DFT results

Formula & System & Functional & Remark & Initial-state Zn 1s core-level shift (CLS) from the mean Zn binding energy in the defect-free film [eV] & Initial-state ΔBE(Zn 1s) vs. the same atom without the defect [eV] \\
\hline
amorphous In-Ga-Zn oxide (In:Ga:Zn = 1:3:6) & Zn atom (bonded to 4 O; 3.22 Å from the defect) at interstitial H (charge +1; as a hydroxyl; nearest metals Zn at 2.4 Å, Zn at 2.4 Å, Zn at 2.5 Å, In at 2.8 Å and Ga at 2.8 Å) & r²SCAN & not checked against measurements; a learned potential made the glass; includes a lasting rearrangement of the glass; without the cell's charged background, about 0.2 eV higher per unit of positive charge; with the core hole its sign may differ & 0.45 & 0.22 \\